Calculated properties

ZnO, V(Zn)–F(O), charge +1, spin 1, about Cs symmetry, nucleus: Zn with 4 O at 1.94 to 2.01 Å, 2.01 Å from the atom with the most spin, mean of 2 alike, the lower in isotropic coupling's size of 2 such by DD-PBE0 on HSE06 geometries -> ⁶⁷Zn electric quadrupole coupling e²qQ/h 17.3 MHz, N↑ − N↓ in the atom's Voronoi cell 0.009 electrons